Simulation summary

r2SCAN+rVV10 gives an inhibitor layer of pyridine (bound by pyridine → pyridine*) on disordered RuO2 layer on Ru(0001), with 3.8 OH per nm² (a model of ruthenium's native oxide) (1.57 nm² cell) (remark: this method missed its lab check on layers' densities and losses; one patch of a glass that a learned potential made) a reaction energy per added molecule (from 0 to 0.6 per nm²) of -1.69 eV.
r2SCAN+rVV10 gives an inhibitor layer of butanethiol (bound by BuSH → C4H9S* + ½ H2) on bare Rh(111) slab (0.99 nm² cell) (remark: this method missed its lab check on layers' densities and losses) a reaction energy per added molecule (from 0 to 1 per nm²) of -2.44 eV.